Simulation summary

Nb5B6 in Cmmm, #65, with the a axis shorter than b; PBEsol + Boltzmann transport (remark: the same calculation in r2SCAN missed its lab check); phonon-limited resistivity at 295 K (along a): 9.93 μΩ cm; phonon-limited resistivity at 295 K (along b): 11.1 μΩ cm; phonon-limited resistivity at 295 K (along c): 12.5 μΩ cm; phonon-limited resistivity at 295 K (averaged over directions): 11.1 μΩ cm